First-principles data

Q: What does PBEsol on HSE06 geometries give for Zn on La's site in hexagonal La2O3 [P-3m1] (charge -2, spin 1/2, about Cs symmetry, nucleus: La with 7 O at 2.39 to 2.73 Å, 5.54 Å from the atom with the most spin) (remark: this charge is never the stable one)?
A: The net spin within the atom's Voronoi cell is 0.004 electrons.

Q: What does HSE06 give for the In–Ni complex (In_Si–Niᵢ) in diamond cubic silicon [Fd3̄m, cubic] (charge 0, spin 1/2, about Cs symmetry, nucleus: Si with 3 Si at 2.33 to 2.35 Å, 1 Ni at 2.35 Å and 1 In at 2.68 Å, 2.35 Å from the atom with the most spin, mean of 2 alike)?
A: The net spin within the atom's Voronoi cell is 0.086 electrons, the Ns↑ − Ns↓ in the atom's PAW sphere is 0.001 electrons and the atomic p spin population ρp (PAW sphere) is 0.031 electrons.

Q: What does PBEsol on HSE06 geometries give for an interstitial Co atom in zinc-blende SiGe (an ordered alloy, charge 0, spin 3/2, about Td symmetry, nucleus: Ge with 4 Si at 2.40 to 2.43 Å and 1 Co at 2.80 Å, 2.8 Å from the atom with the most spin, mean of 6 alike) (remark: not a gapped ground state in this method)?
A: The net spin within the atom's Voronoi cell is 0.015 electrons.

Q: What does DD-PBE0 on HSE06 geometries give for substitutional Cl on the O site in cubic yttrium oxide [Ia3̄, cubic] (charge -1, spin 1, about C1 symmetry, nucleus: Y with 6 O at 2.27 to 2.33 Å, 3.62 Å from the atom with the most spin)?
A: The net spin within the atom's Voronoi cell is 0.110 electrons.

Q: What does r2SCAN on HSE06 geometries give for substitutional Os on the Ge site in rutile germanium dioxide (charge 0, spin 1, about D2h symmetry, nucleus: Os with 6 O at 1.95 to 1.97 Å, part of the defect and with the most spin)?
A: The net spin within the atom's Voronoi cell is 1.385 electrons.

Q: What does DD-PBE0 on HSE06 geometries give for Cl on O's site next to a vacancy of O in monoclinic ZrO2 [P21/c] (charge +2, spin 1/2, on the O site with 3 Zr at a mean 2.09 Å and the O site with 3 Zr at a mean 2.09 Å, about C1 symmetry, nucleus: Zr with 6 O at 2.03 to 2.29 Å and 1 Cl at 2.55 Å, 6.07 Å from the atom with the most spin)?
A: The net spin within the atom's Voronoi cell is 0.015 electrons.

Q: What does PBEsol on HSE06 geometries give for the P–Y complex (P_Si–Y_Hf) in zircon-type hafnium silicate (charge +1, spin 1/2, about Cs symmetry, nucleus: Si with 4 O at 1.59 to 1.69 Å, 1.69 Å from the atom with the most spin)?
A: The net spin within the atom's Voronoi cell is -0.007 electrons.

Task: estimate the r2SCAN on HSE06 geometries result for the B–Be complex (B_C–Be_C) in cubic diamond (carbon) (charge 0, spin 1/2, about Cs symmetry, nucleus: C with 4 C at 1.52 to 1.56 Å, 1.52 Å from the atom with the most spin) (remark: probably depends on the cell's size).
Answer: net spin within the atom's Voronoi cell 0.010 electrons

Task: estimate the r2SCAN on HSE06 geometries result for the Y–vacancy complex (Y_Zr–V_O) in zirconium silicate (ZrSiO₄) [I4₁/amd, tetragonal] (charge 0, spin 1/2, about Cs symmetry, nucleus: Y with 7 O at 2.17 to 2.37 Å, part of the defect, 3.7 Å from the atom with the most spin) (remark: this charge is never the stable one).
Answer: net spin within the atom's Voronoi cell 0.061 electrons

Q: What does DD-PBE0 on HSE06 geometries give for substitutional Co on the Ti site in tetragonal strontium titanate (charge -1, spin 2, about C1 symmetry, nucleus: Ti with 6 O at 1.88 to 2.05 Å, 3.89 Å from the atom with the most spin) (remark: the ground state is unsure; some of the distortion may be the host's own)?
A: The net spin within the atom's Voronoi cell is 0.012 electrons.

Task: estimate the HSE06 result for the Ta–H complex (Ta_Hf–Hᵢ) in m-hafnium oxide (charge +1, spin 1/2, about C1 symmetry, nucleus: Ta with 7 O at 2.06 to 2.19 Å and 1 H at 2.35 Å, part of the defect and with the most spin) (remark: this charge is never the stable one).
Answer: net spin within the atom's Voronoi cell 0.685 electrons, Ns↑ − Ns↓ in the atom's PAW sphere 0.080 electrons, atomic p spin population ρp (PAW sphere) 0.002 electrons, d-orbital spin population in the atom's PAW sphere 0.681 electrons and Nf↑ − Nf↓ in the atom's PAW sphere 0.001 electrons

Task: estimate the r2SCAN on HSE06 geometries result for the Hf–Cu complex (Hf_Si–Cuᵢ) in α-quartz silica [P3₂21, trigonal] (charge 0, spin 1/2, about C1 symmetry, nucleus: Cu with 2 O at 2.14 to 2.17 Å and 1 Hf at 2.61 Å, part of the defect and with the most spin) (remark: this charge is never the stable one).
Answer: net spin within the atom's Voronoi cell 0.442 electrons

Task: estimate the DD-PBE0 on HSE06 geometries result for the Sc–Zr complex (Sc_Al–Zr_Al) in 2H-aluminum nitride (charge -1, spin 1, about Cs symmetry, nucleus: Sc with 4 N at 2.07 to 2.13 Å, part of the defect, 2.79 Å from the atom with the most spin).
Answer: net spin within the atom's Voronoi cell 0.454 electrons

Task: estimate the DD-PBE0 on HSE06 geometries result for substitutional Os on the In site in cubic indium oxide (charge +1, spin 1, on the In site with 6 O at a mean 2.18 Å, about Ci symmetry, nucleus: In with 6 O at 2.12 to 2.29 Å, 3.35 Å from the atom with the most spin, mean of 2 alike).
Answer: net spin within the atom's Voronoi cell 0.012 electrons

Task: estimate the PBEsol on HSE06 geometries result for interstitial Mo in 4H-SiC [P63mc] (4H polytype, charge +2, spin 1, about Cs symmetry, nucleus: Si with 4 C at 1.86 to 1.88 Å, 3.97 Å from the atom with the most spin) (remark: the ground state is unsure).
Answer: net spin within the atom's Voronoi cell 0.013 electrons

Q: What does DD-PBE0 on HSE06 geometries give for substitutional Y on the Hf site in HZO (HfZrO₄) [Pc, monoclinic] (polar orthorhombic phase, Hf and Zr in alternate (001) planes, charge 0, spin 1/2, about C1 symmetry, nucleus: Y with 7 O at 2.15 to 2.43 Å, part of the defect, 4.66 Å from the atom with the most spin) (remark: a lower, rearranged state exists; the defect's images may have set the spin's place)?
A: The net spin within the atom's Voronoi cell is 0.004 electrons.

Task: estimate the PBEsol on HSE06 geometries result for substitutional Co on the Ti site in rutile (titanium dioxide) (charge +2, spin 3/2, about Cs symmetry, nucleus: Co with 6 O at 1.81 to 1.91 Å, part of the defect, 1.83 Å from the atom with the most spin) (remark: a lower, rearranged state exists).
Answer: net spin within the atom's Voronoi cell 0.955 electrons

Q: What does r2SCAN on HSE06 geometries give for substitutional Ir on the Si site in beta-silicon nitride (charge -2, spin 1/2, about C1 symmetry, nucleus: Si with 4 N at 1.66 to 1.78 Å, 2.78 Å from the atom with the most spin) (remark: the ground state is unsure)?
A: The net spin within the atom's Voronoi cell is 0.033 electrons.

Task: estimate the DD-PBE0 on HSE06 geometries result for the Si–Zn complex (Si_Ga–Zn_Ga) in beta-gallium oxide (charge +1, spin 1/2, on the Ga site with 4 O at a mean 1.84 Å and the Ga site with 4 O at a mean 1.84 Å, about C1 symmetry, nucleus: Ga with 4 O at 1.82 to 1.87 Å, 3.25 Å from the atom with the most spin).
Answer: net spin within the atom's Voronoi cell -0.003 electrons

Task: estimate the HSE06 result for the Mn–Si complex (Mn_Ga–Si_Ga) in wurtzite gallium nitride [P6₃mc, hexagonal] (charge 0, spin 5/2, about Cs symmetry, nucleus: Mn with 4 N at 2.07 to 2.13 Å, part of the defect and with the most spin).
Answer: net spin within the atom's Voronoi cell 4.574 electrons, Ns↑ − Ns↓ in the atom's PAW sphere 0.028 electrons, atomic p spin population ρp (PAW sphere) 0.070 electrons and d-orbital spin population in the atom's PAW sphere 4.310 electrons

Q: What does HSE06 give for the N–Sn complex (N_As–Sn_Ga) in zinc-blende gallium arsenide [F4̄3m, cubic] (charge 0, spin 1/2, about C3v symmetry, nucleus: Ga with 4 As at 2.45 to 2.46 Å, 6.47 Å from the atom with the most spin, mean of 3 alike)?
A: The net spin within the atom's Voronoi cell is 0.021 electrons, the Ns↑ − Ns↓ in the atom's PAW sphere is 0.005 electrons, the atomic p spin population ρp (PAW sphere) is 0.008 electrons and the d-orbital spin population in the atom's PAW sphere is 0.003 electrons.

Q: What does PBEsol on HSE06 geometries give for the In–H complex (In_Sn–Hᵢ) in rutile tin dioxide (charge +1, spin 1/2, about C1 symmetry, nucleus: Sn with 6 O at 2.01 to 2.18 Å, 2.18 Å from the atom with the most spin)?
A: The net spin within the atom's Voronoi cell is -0.005 electrons.

Task: estimate the r2SCAN on HSE06 geometries result for the Si–Si complex (Si_Al–Si_Al) in α-alumina [R3̄c, rhombohedral] (charge -1, spin 1/2, about C3 symmetry, nucleus: Si with 3 O at 1.79 Å and 1 Si at 2.15 Å, part of the defect and with the most spin) (remark: this charge is never the stable one).
Answer: net spin within the atom's Voronoi cell 0.513 electrons

Q: What does r2SCAN on HSE06 geometries give for the N–vacancy complex (N_P–V_In) in zinc-blende indium phosphide (charge -2, spin 1/2, about Cs symmetry, nucleus: In with 4 P at 2.55 to 2.58 Å, 2.56 Å from the atom with the most spin, mean of 2 alike)?
A: The net spin within the atom's Voronoi cell is 0.002 electrons.

Q: What does HSE06 give for substitutional Cd in diamond-cubic germanium [Fd3̄m, cubic] (at the measured lattice, charge 0, spin 1, about C3v symmetry, nucleus: Ge with 4 Ge at 2.45 Å, 6.12 Å from the atom with the most spin, mean of 6 alike) (remark: probably depends on the cell's size; sensitive to the k-mesh)?
A: The net spin within the atom's Voronoi cell is 0.018 electrons, the atomic p spin population ρp (PAW sphere) is 0.011 electrons and the d-orbital spin population in the atom's PAW sphere is 0.001 electrons.